Boltzmann equation in the hybrid HSE06, with Zr's mass set to 178.5 predicts that cubic Zr3Al3N (Fd-3m, cubic) (temperature: 300, mass of: Zr, mass: 178.5) (remark: without scattering by electrons; metallic, and in good metals electrons carry most of the heat; the lattice part leaves out scattering by electrons, so may be too high) has a lattice thermal conductivity along the b axis at 300 K from the Boltzmann transport equation in HSE06 with the atomic mass of one element changed of 5.70 W/m·K and a lattice thermal conductivity along the c axis at 300 K (BTE, HSE06) with the atomic mass of one element altered of 5.70 W/m·K.
Boltzmann equation in the hybrid HSE06, with O's mass set to 32 predicts that orthorhombic vanadium(II) oxide (Pmmn, orthorhombic) (temperature: 300, grain: 20, mass of: O, mass: 32.0) (remark: without scattering by spins) has a lattice thermal conductivity along the b axis at 300 K from the Boltzmann transport equation in HSE06 with the atomic mass of one element changed of 61.03 W/m·K, a lattice thermal conductivity along the c axis at 300 K (BTE, HSE06) with the atomic mass of one element altered of 52.58 W/m·K and a direction-averaged κL (20 nm grains, 300 K, HSE06 phonon BTE, one element's mass modified) of 20.83 W/m·K.